Q: What does DD-PBE0 on HSE06 geometries give for Sr incorporated on the Ga sublattice (SrGa) in GaN (gallium nitride) (charge +1, spin 1, about Cs symmetry, nucleus: Ga with 4 N at 1.91 to 1.99 Å, 1.99 Å from the atom with the most spin, mean of 2 alike) (remark: the isotropic part lacks core polarization)?
A: The ⁶⁹Ga isotropic hyperfine coupling is -35.0 MHz and the dipolar hyperfine coupling T(⁶⁹Ga) (A∥ = A_iso + 2T) is -1.08 MHz.